Calculated properties

The removal of one surface atom as ZrF4(g) on fluorinated monoclinic ZrO2 (001) slab, 7.5 bridging F per nm², 2.8 O per nm² replaced by 2 F each (surface area of 1.07 nm² per cell) was studied in HSE06//r2SCAN+rVV10 (remark: not checked against measurements; a rebuilt layer, which a real surface needn't reach; an upper bound), where its lowest removal energy found among the sites, with any ligands supplied by the surface equals 3.38 eV.
defect complex of N_O and F near the interface of amorphous Al2O3 on amorphous InGaZnO4 (within non-crystalline InGaZnO4, 0.2 Å from interface no. 1) was studied in HSE06 hybrid DFT (remark: one site in one model; its depth differs with its charge; this method missed its lab check), where its a_iso (14N, atom with the most spin, q = +1) equals 28.2 MHz.
The N-Ta pair (N_i–Ta_Hf) in monoclinic HfO2 (#14) (charge +1, spin 1/2, about C1 symmetry, nucleus: Ta with 7 O at 2.00 to 2.27 Å and 1 N at 2.10 Å, part of the defect, 2.1 Å from the atom with the most spin) was studied in HSE06 hybrid DFT (remark: this charge is never the stable one), where its spin-up minus spin-down electron count in the atom's Voronoi cell equals -0.019 electrons, its spin-up minus spin-down s occupation in the atom's PAW sphere equals -0.011 electrons and its N_d↑ − N_d↓ in the atom's PAW sphere equals -0.022 electrons.
A C atom (in C6H18N3Ta; bonded to 3 H and N; one of 6 alike) of the adsorbed product of the step O-H* + O-Ta(NMe2)4* → (O)2Ta(NMe2)3* + HNMe2 (earlier: Ta(NMe2)5 binds at O-H and loses NMe2 as HNMe2) on amorphous SiO2 surface with OH at an areal density of 4.1 nm⁻² (0.69 nm⁻² coverage) was studied in r2SCAN+rVV10 (remark: one small patch, and a learned potential made the glass; the surface is metastable, as it has a lower form; the product may have lower forms), where its shortest C-H bond distance equals 1.08 Å, its longest C–H bond equals 1.10 Å, its internuclear distance of the carbon-nitrogen bond equals 1.46 Å and its z − z(top heavy atom of the adsorbate-free surface) equals 2.7 Å.
A Ni atom (bonded to 3 C, and to 4 Mo of the surface) of intact adsorbed NiCp2 on bare Mo(110) (coverage 0.89 per nm²) was studied in RPBE ΔSCF on r2SCAN+rVV10 geometries (remark: not checked against measurements; partly dissociated, with a bond stretched by over 18%; at best metastable, as a reacted form is lower; less sure for a transition metal in a compound), where its Ni 2p3/2 BE shift from Ni with 4 bonded C neighbors in Ni(CO)4 vapor (WF of the adsorbate-free surface added) equals -4.44 eV.
An O atom (bonded to 3 Si at 1.73 to 1.80 Å; 0.2 Å from the defect's centre; 2.0 Å into the amorphous Si4O5N2 from the interface) at an N vacancy (charge +1; 1.9 Å into the amorphous Si4O5N2 from the interface) in a stack of Si4O5N2/Si(001) was studied in HSE06 ΔSCF (remark: atoms' shifts narrowly missed their lab check; one small model of the interface; atoms move off their sites), where its XPS binding-energy shift of O 1s from the same atom's defect-free value equals 1.99 eV.
Within r2SCAN meta-GGA, O_P at the In core of the perfect 60° dislocation in InP (#216) (Burgers vector 1/2⟨110⟩, line along ⟨110⟩, glide plane (111), core structure: glide set, with a 5/7 ring and a single period, one defect per 16.7 Å of line) (remark: this method missed its lab check in Si) is found to have a dislocation binding energy of the defect with charge 0, positive if attractive of 1.10 eV.
A surface Al atom (bonded to 5 O; 1.4 Å below the adsorbate-free surface's top heavy atom) beside the adsorbed product of the step O-H* + WCl5 → O-WCl4* + HCl on hydroxylated α-Al2O3(0001), with 15.3 bridging OH per nm² (coverage 0.73 per nm²) was studied in PBEsol ΔSCF on r2SCAN+rVV10 geometries (remark: its lab check passed, but had no case like this; the product may have lower forms), where its Al 2p3/2 CLS relative to the substrate component equals 0.52 eV.
Within collision-limit rate theory on ωB97M-V//ωB97X-D3(BJ), the gas-phase ligand exchange ScCl3 + GeH4 → ScHCl2 + GeH3Cl (remark: not checked against measurements; no saddle was found, and the real rate may be far lower) is found to have a base-10 logarithm of an upper bound on the probability of reaction per collision (100 °C, high-pressure limit) of -19.5, a base-10 logarithm of an upper bound on the probability of reaction per collision (200 °C, high-pressure limit) of -15.0, a base-10 logarithm of an upper bound on the probability of reaction per collision (300 °C, high-pressure limit) of -12.1 and a base-10 logarithm of an upper bound on the probability of reaction per collision (400 °C, high-pressure limit) of -10.0.
The reaction 1/2 N2(g) → N(surface) on N-adsorbed Al(100) (θ = 18.9 N/nm², initially adsorbate-free surface) (surface area of 1.27 nm² per cell) was studied in rev-vdW-DF2//r2SCAN+rVV10 (remark: r2SCAN+rVV10 missed its lab check; a rebuilt layer, which a real surface needn't reach), where its mean energy of reaction for building up this coverage from zero equals -2.31 eV and its mean ΔE_rxn from 12.6 nm⁻² up to this coverage equals -2.55 eV.
Within HSE06 + a hydrogenic model with r2SCAN's band mass, Er on Zn's site in MgZnO2 (Pmc21) (an ordered alloy) (remark: the host's gap may be too narrow; this method missed its lab check; 4f levels left out) is found to have a trap level E_t − E_v (+/0) of 3.78 eV and a trap depth E_c − E_t (+/0) of 0.08 eV.
The reaction Ga(CH3)3(g) → Ga(CH3)2* + CH3* (dissociative adsorption; Ga(CH3)2 goes to the Sb atom and CH3 to the Al atom) at two bonded surface atoms (bare Al and bare Sb) on clean AlSb (110) (A = 1.61 nm² per surface cell) was studied in rev-vdW-DF2//r2SCAN+rVV10 (remark: not checked against measurements), where its product energy referenced to the separated reactants equals -1.36 eV.
The H-Ge pair (H_i–Ge_Y) in C-type Y2O3 (charge +1, spin 1/2, on the Y site with 6 O at a mean 2.28 Å, about C1 symmetry, nucleus: Ge with 3 O at 1.81 to 1.85 Å, part of the defect and with the most spin) was studied in HSE06 hybrid DFT (remark: this charge is never the stable one; the isotropic part lacks core polarization), where its isotropic component of the germanium-73 hyperfine tensor equals -607 MHz and its anisotropic ⁷³Ge hyperfine coupling constant b (A∥ = a + 2b) equals -18.2 MHz.
the transition state for conversion of Ta(CH3)3(NH2)Cl and NH3 into Ta(CH3)3(NH2)2 and HCl by homogeneous vapor-phase protonolysis (singlet PES) was studied in ωB97X-D3(BJ), where its H-Cl distance (forming bond) equals 1.49 Å and its MBO of the forming H–Cl bond equals 0.65.
Within HSE06 (relaxed in HSE06), substitutional Cl at the O site in amorphous InGaZnO4 quenched at 270 K/ps (in place of an O atom that was bonded to two Zn (1.87, 1.98 Å) and two In (2.08, 2.22 Å)) (remark: a learned potential made the glass; not checked against measurements; one site in one model; one of its charges may have a lower form; includes a lasting rearrangement of the glass) is found to have a trap depth E_c − E_t (+/-) of -0.64 eV.
A free-standing (100) slab, 1.06 nm thick, of TiN (#225) (5 atomic layers thick, top surface covered by an ordered fluorine overlayer at 5.6 atoms nm⁻², T = 300 K, current ∥ [001]) was studied in PBEsol on rescaled r2SCAN geometries (remark: not checked against measurements), where its G_ball/W (ΔE_F = -0.2 eV) equals 12.0 G₀/nm, its G_ball/W (ΔE_F = -0.1 eV) equals 12.4 G₀/nm, its G_ball/W (ΔE_F = +0.1 eV) equals 14.3 G₀/nm and its G_ball/W (ΔE_F = +0.2 eV) equals 14.6 G₀/nm.